Simulation summary

## InGa2As3 (space group P3m1), neutral Ga vacancy (site 1 of 2), 24-atom cell
GGA-PBE results
mean outward shift of the defect site's first shell of neighbours: -0.186 Å
largest shift of a host atom: 0.282 Å

## trigonal InAl5As6 (indium aluminum arsenide) (space group P3m1), neutral antisite In on the Al sublattice (site 4 of 5), simulation box of 48 atoms
GGA-PBEsol results
mean outward shift of the defect site's first shell of neighbours: 0.123 Å
largest shift of a host atom: 0.147 Å

## hexagonal TaMoSe4 (tantalum molybdenum selenide) (space group P-6m2), neutral Se vacancy (next to 3 Ta), simulation box of 24 atoms
PBE+D3(BJ) results
mean outward shift of the defect site's first shell of neighbours: -0.107 Å
largest shift of a host atom: 0.137 Å

## orthorhombic MgAlB4 (magnesium aluminum boride) (space group Immm), neutral Mg vacancy, simulation box of 24 atoms
r2SCAN meta-GGA results
mean outward shift of the defect site's first shell of neighbours: -0.022 Å
largest shift of a host atom: 0.080 Å

## cubic ordered Ba0.75Sr0.25 (space group Fm-3m), neutral antisite Sr on the Ba sublattice (next to 8 Ba), simulation box of 32 atoms
GGA-PBEsol results
mean outward shift of the defect site's first shell of neighbours: -0.014 Å
largest shift of a host atom: 0.014 Å

## tetragonal Ca-Cu-Al compound Ca2CuAl7 (space group P4mm), neutral Ca vacancy (next to 16 Al), simulation box of 40 atoms
GGA-PBEsol results
mean outward shift of the defect site's first shell of neighbours: -0.032 Å
largest shift of a host atom: 0.114 Å

## rhombohedral B2AsSb (space group R3m), neutral B vacancy (next to 3 As and 1 Sb), simulation box of 28 atoms
GGA-PBE results
mean outward shift of the defect site's first shell of neighbours: -0.006 Å
largest shift of a host atom: 0.206 Å

## trigonal Ta2Mo2CN3 (space group P3m1), neutral N vacancy (site 2 of 3), simulation box of 32 atoms
GGA-PBE results
mean outward shift of the defect site's first shell of neighbours: 0.044 Å
largest shift of a host atom: 0.083 Å

## trigonal ordered MgS0.5Te0.5 (space group P3m1), neutral S vacancy, simulation box of 36 atoms
r2SCAN meta-GGA results
mean outward shift of the defect site's first shell of neighbours: -0.093 Å
largest shift of a host atom: 0.492 Å

## trigonal Mo2SSeTe2 (space group P3m1), neutral Te vacancy (site 4 of 4), simulation box of 36 atoms
rev-vdW-DF2 results
mean outward shift of the defect site's first shell of neighbours: -0.075 Å
largest shift of a host atom: 0.080 Å

## trigonal ordered In0.25Ga0.75S (space group P3m1), neutral S vacancy (site 3 of 4), simulation box of 32 atoms
PBE+D3(BJ) results
mean outward shift of the defect site's first shell of neighbours: -0.178 Å
largest shift of a host atom: 0.180 Å

## Ga5AlP2As4 (space group R3), neutral As vacancy (next to 1 Al and 3 Ga), 24-atom cell
GGA-PBEsol results
mean outward shift of the defect site's first shell of neighbours: -0.311 Å
largest shift of a host atom: 0.504 Å

## cubic ordered Al0.75Ga0.25P (space group P-43m), neutral P vacancy, simulation box of 32 atoms
GGA-PBE results
mean outward shift of the defect site's first shell of neighbours: -0.174 Å
largest shift of a host atom: 0.223 Å

## ThCr2Si2-type Pd2BaAs2, neutral Pd vacancy, simulation box of 25 atoms
r2SCAN meta-GGA results
mean outward shift of the defect site's first shell of neighbours: 0.078 Å
largest shift of a host atom: 0.113 Å

## monoclinic ordered Si0.5Ge2.5N4 (space group Pm), neutral Ge vacancy (site 2 of 5), simulation box of 28 atoms
GGA-PBE results
mean outward shift of the defect site's first shell of neighbours: 0.025 Å
largest shift of a host atom: 0.223 Å

## monoclinic ordered InP0.6Sb0.4 (space group Cm), neutral In vacancy (site 4 of 5), simulation box of 30 atoms
r2SCAN meta-GGA results
mean outward shift of the defect site's first shell of neighbours: -0.429 Å
largest shift of a host atom: 1.174 Å

## hexagonal Nb3CN2 (space group P-6m2), neutral N vacancy, simulation box of 24 atoms
r2SCAN meta-GGA results
mean outward shift of the defect site's first shell of neighbours: 0.027 Å
largest shift of a host atom: 0.027 Å

## hexagonal Zn3SSe2 (space group P6_3mc), neutral Zn vacancy (next to 3 S and 1 Se), simulation box of 36 atoms
GGA-PBE results
mean outward shift of the defect site's first shell of neighbours: 0.014 Å
largest shift of a host atom: 0.166 Å

## tetragonal Ni-Ag-Al compound NiAg2Al3 (space group P4/mmm), neutral antisite Ag on the Ni sublattice, simulation box of 24 atoms
GGA-PBE results
mean outward shift of the defect site's first shell of neighbours: 0.114 Å
largest shift of a host atom: 0.114 Å

## trigonal PbCdSe2 (lead cadmium selenide) (space group P3m1), neutral antisite Cd on the Pb sublattice (site 2 of 2), simulation box of 32 atoms
rev-vdW-DF2 results
mean outward shift of the defect site's first shell of neighbours: 0.119 Å
largest shift of a host atom: 0.362 Å

## SnGe3Te4 (space group Cm), neutral Te vacancy (site 3 of 4), 32-atom cell
GGA-PBEsol results
mean outward shift of the defect site's first shell of neighbours: -0.731 Å
largest shift of a host atom: 3.324 Å

## BaHfAl4 (space group R3m), neutral Al-on-Hf antisite, under +1% of biaxial strain in the (111) plane, 24-atom cell
GGA-PBE results
mean outward shift of the defect site's first shell of neighbours: 0.057 Å
largest shift of a host atom: 0.417 Å

## rhombohedral HgCdSSe (space group R3m), neutral antisite Hg on the Cd sublattice, simulation box of 28 atoms
GGA-PBEsol results
mean outward shift of the defect site's first shell of neighbours: 0.019 Å
largest shift of a host atom: 0.028 Å

## tetragonal Fe-Co-Ni compound Fe3Co2Ni (space group P4/mmm), neutral Ni vacancy, simulation box of 24 atoms
GGA-PBEsol results
mean outward shift of the defect site's first shell of neighbours: -0.046 Å
largest shift of a host atom: 0.094 Å